Computed values

r2SCAN with HSE06 band edges gives argon in an interstitial position (Ar(i)) in Al1 Ga3 P4 (P-43m) (ordered alloy) (remark: the carriers may be the host's own; a lower state may be missing) an upper limit of the stable charge-state range of 2 e and a lowest value of q among the stable charge states of 0.00 e. HSE gives palladium in an interstitial position (Pd(i)) in cuprite (cuprous oxide) (remark: a lower state may be missing; a further charge may be stable; this method missed its lab check) an upper limit of the stable charge-state range of 1 e and a lowest value of q among the stable charge states of -1 e.